## MgGeAs2 in I-42d
PET-OMat-S+D3(BJ) (machine-learned potential) results
V/N: 25 Å³ per atom

## NiCoRuW in #47, +3% equibiaxial strain in (001), other strain components zero
PET-OMat-S (machine-learned potential) results
remark: without LO-TO splitting
top zone-centre optical mode: 222 cm^-1

## Li3PSe3S in Cm
PET-MAD-S 1.6 (machine-learned potential) results
remark: without LO-TO splitting
top zone-centre optical mode: 507 cm^-1

## Tl2CaI4 in #12, under uniaxial strain of -3.6% in the [010] direction, other dimensions fixed
PBEsol results
remark: doubtful
longest center-to-vertex distance in the I coordination polyhedron: 3.459 Å

## Ga5In3Sb8 in #160
PBEsol results
bulk modulus B: 47 GPa

## akimotoite (MgSiO3) in #148
rigid-ion Morse (force field) results
lowest zone-center optical phonon frequency (negative if imaginary): 194.7 cm^-1

## MgTe in #216, +2.4% (001) biaxial strain
LDA results
E_strained − E_unstrained: 3.693 meV atom⁻¹
avg. in-plane stress (+ = tension): 0.758 GPa

## In3Ga3SbAs5 in Pmm2
PBEsol results
computed band gap Eg: 0.0 eV

## LiAlSi in F-43m
PBEsol results
GH: 53.52 GPa
VRH-averaged elastic modulus E: 126.3 GPa
single-crystal elastic constant C11: 127.7 GPa
single-crystal elastic constant C12: 34.78 GPa
single-crystal elastic constant C44: 58.82 GPa
highest phonon frequency at q = 0 for the cell used in the calculation: 408.1 cm^-1

## RhLaP in #109, uniaxial strain ∥ [110]: -1.6%
r²SCAN+rVV10 results
computed band gap Eg: 0.0 eV
experimental value: unstrained RhLaP (I41md): band gap 0 eV (a metal, no gap)

## Ga2InAlAs3Sb in #38
HSE06 results
formation enthalpy: -0.4 eV/atom

## YScO2 in #166
HSE06 results
computed band gap Eg: 0.0 eV